At the HSE06 hybrid DFT level, F in an interstitial position in glassy Zn₀.₂Sn₀.₂O₀.₆ (mean over sites) (remark: this method missed its lab check; a learned potential made the glass; only 3 of 6 sites gave a value) shows a 0 → -1 charge transition level above the valence band top, atoms fixed in the relaxed structure of charge state 0 of 2.50 eV and a vertical charge transition level below the CBM, charge 0 to -1 of 0.03 eV.